Computed values

Task: estimate the mBJ result for Ba3SrZr2O8 (space group Amm2) (+3% uniaxial strain along [001]) (remark: doubtful).
Answer: hole conductivity effective mass (directional harmonic mean) 1.892 m_0

Q: What does PBE give for YSc2Al2N5 (space group R3m, no. 160) ((10-10) biaxial strain, ε = +1.5%)?
A: The energy relative to the unstrained structure is 5.991 meV per atom and the average in-plane stress (σxx + σyy)/2 (tensile > 0) is 5.826 GPa.

Task: estimate the PET-OMAD-S (machine-learned potential) result for Al4NP2Sb (space group P-4m2, no. 115).
Answer: bulk modulus 89 GPa

Task: estimate the r2SCAN result for HfNbAlC (space group P-6m2, no. 187).
Answer: formation enthalpy -0.71 eV atom⁻¹

Q: What does PET-OMat-S (machine-learned potential) give for IrTe2 (space group C2/m) (remark: doubtful: it includes the strain energy of another functional's geometry)?
A: The total energy with respect to the pyrite-type structure is -46.72 meV per atom.

Q: What does PBEsol give for CoNi2Al3 (space group P21/m)?
A: The a-axis length is 4.935 angstrom, the lattice constant b is 4.019 angstrom, the unit-cell edge length c is 7.009 angstrom, the crystallographic density Dx is 6.146 g/cm3, the mean distance to the closest neighbouring atom is 2.453 angstrom and the angle β between the conventional lattice vectors a and c is 90.37 degrees.

Q: What does PBEsol+U give for BaSnTi2O6 (space group P4mm, no. 99)?
A: The effective mass of electrons is 0.96 m_0.

Q: What does r2SCAN give for rutile NbO2 (space group P42/mnm)?
A: The electronic DOS in a window of about ±0.2 eV centered on the Fermi energy is 0.473 states/eV per atom.

Task: estimate the r2SCAN result for beta-trisilicon tetranitride (ε_[0001] = +1%, uniaxial).
Answer: energy relative to the unstrained structure 1.662 meV per atom and uniaxial normal stress (compression negative) 5.223 GPa

Task: estimate the PBE result for Mg3ZnO4 (space group P-3m1, no. 164) (ordered, space group P-3m1, 25% unlike pairs).
Answer: crystallographic density Dx 3.664 g/cm3, mean distance to the closest neighbouring atom 2.027 angstrom, a-axis length 3.510 angstrom and unit-cell edge length c 17.18 angstrom

Q: What does PET-MAD-S 1.6 (machine-learned potential) give for Ti2CSn MAX phase (remark: without LO-TO splitting)?
A: The highest Γ-point phonon frequency is 567 1/cm.

Q: What does PBE give for SbGa3Al2N6 (space group Cm)?
A: The crystallographic density Dx is 5.263 g/cm3, the mean distance to the closest neighbouring atom is 1.951 angstrom, the a-axis length is 11.96 angstrom, the lattice constant b is 3.208 angstrom, the unit-cell edge length c is 8.044 angstrom and the angle β between the conventional lattice vectors a and c is 106.5 degrees.

Task: estimate the LDA result for antiperovskite Ca3SnO (space group Pm-3m, no. 221) (ε_[001] = +0.75%, uniaxial) (remark: without LO-TO splitting).
Answer: highest Γ-point phonon frequency 329 1/cm

Task: estimate the PBEsol result for Fe6SnGe2Si3 (space group P3m1, no. 156) (ε_[0001] = +1.2%, uniaxial).
Answer: electronic DOS in a window of about ±0.4 eV centered on the Fermi energy 0.862 states/eV per atom, spin polarization near the Fermi level -59.20 %, maximum site-projected spin moment 1.198 Bohr magnetons, energy relative to the unstrained structure 1.174 meV per atom and uniaxial normal stress (compression negative) 2.461 GPa

Q: What does LDA give for WGeSi (space group Cmcm)?
A: The atomic volume is 14.0 Å^3/atom.

Q: What does PBEsol give for MgCu2-type ScFe2?
A: The bulk modulus is 156 GPa.

Task: estimate the PBE result for Zr6Ni16Si7 (space group Fm-3m).
Answer: net spin moment 0.00 μB/atom

Q: What does PBE give for TiAl3C3 (space group P63/mmc) (+2% biaxial strain in the (0001) plane)?
A: The atomic volume is 11.4 Å^3/atom.

Q: What does PBE give for NbAgSi2 (space group P4/nmm, no. 129)?
A: The electronic DOS in a window of about ±0.2 eV centered on the Fermi energy is 0.214 states/eV per atom.

Task: estimate the PET-MAD-S 1.6 (machine-learned potential) result for Pb4Bi2PN (space group Amm2, no. 38) (remark: without LO-TO splitting).
Answer: highest Γ-point phonon frequency 306 1/cm

Task: estimate the PBEsol result for SrYbMg4Sb4 (space group P2/m, no. 10).
Answer: lattice constant b 4.676 angstrom, unit-cell edge length c 8.054 angstrom, crystallographic density Dx 4.949 g/cm3, mean distance to the closest neighbouring atom 2.918 angstrom and angle β between the conventional lattice vectors a and c 90.10 degrees

Task: estimate the PBE result for K2GeO3 (potassium metagermanate) (space group C2/c, no. 15) (remark: doubtful).
Answer: hole conductivity effective mass (directional harmonic mean) 3.691 m_0

Task: estimate the PBEsol result for ZnHgSTe (space group Pmm2) (remark: without LO-TO splitting).
Answer: highest Γ-point phonon frequency 241 1/cm

Task: estimate the r2SCAN+rVV10 result for Mg4Ga2O7 (space group P6_3/mmc, no. 194).
Answer: effective mass of electrons 0.31 m_0

Q: What does optB88-vdW give for InTeI (space group P21/c) (on the lattice of AuTeI)?
A: The hole conductivity effective mass (directional harmonic mean) is 0.491 m_0.

Q: What does PET-OMat-S (machine-learned potential) give for Na2Cd3Se4 (space group P-43m)?
A: The Voigt–Reuss–Hill shear modulus is 11.31 GPa, the Young's modulus (Voigt–Reuss–Hill average) is 30.38 GPa, the second-order elastic constant C11 is 46.76 GPa, the second-order elastic constant C12 is 25.19 GPa and the second-order elastic constant C44 is 11.67 GPa.

Q: What does LDA give for Ag3In (space group Cmmm, no. 65) (remark: doubtful)?
A: The ⟨vF⟩ is 11.72 10⁵ m/s.

Q: What does LDA give for AgGaSeTe (space group I2_12_12_1, no. 24)?
A: The atomic volume is 26.1 Å^3/atom.

Task: estimate the WC result for Ba2CaTi3O9 (space group Amm2, no. 38).
Answer: theoretical electronic band gap 2.22 eV

Task: estimate the PBEsol result for YFe2CoH6 (space group Amm2, no. 38).
Answer: electronic DOS in a window of about ±0.2 eV centered on the Fermi energy 0.618 states/eV per atom, spin polarization near the Fermi level -43.38 % and maximum site-projected spin moment 2.080 Bohr magnetons

Q: What does r2SCAN give for Na2FeVF7 (space group Ima2, no. 46)?
A: The net spin moment is 0.18 μB/atom.

Task: estimate the BLYP result for CoFe (space group P-6m2).
Answer: in-plane ρλ product 4.221 10⁻¹⁶ Ω m² and ρλ figure of merit for c-axis transport 4.232 10⁻¹⁶ Ω m²